DFT results

Compound & System & Method & Remark & Quadrupolar coupling C_Q(²H) [MHz] & EFG asymmetry parameter η \\
\hline
amorphous InGaZnO$_{4}$ with a low mass density of 5.24 g cm⁻³ & H atom (of a hydroxyl; nearest O at 0.974 and 1.95 Å; its O has In at 2.12 Å (which has 6 O), In at 2.22 Å (5 O)) at interstitial H (charge -1; as a hydroxyl; nearest metals In at 2.4 Å, In at 2.5 Å, Zn at 2.6 Å, Zn at 2.8 Å and Ga at 3.1 Å) & LAK on r²SCAN geometries & such values missed their lab check, which had only other elements; a learned potential made the glass; metals trap two of the electrons, and in HSE06 such forms are almost never as stable as charge +1; includes a lasting rearrangement of the glass & 0.269 & 0.09 \\